* Bi1 Cl6 K1 Mg1 in P312, No. 149: r2SCAN+D3(BJ)-ATM (remark: without LO-TO splitting) maximum zone-center phonon frequency (no LO-TO splitting) 282 cm^-1